Computed values

tetragonal YFeNiP2 (I-4m2)
functional: DFT (r2SCAN)
atomic volume: 14 Å^3/atom

monoclinic Fe3GeC (C2/c)
functional: DFT (r2SCAN)
elastic modulus c46: -32.5 GPa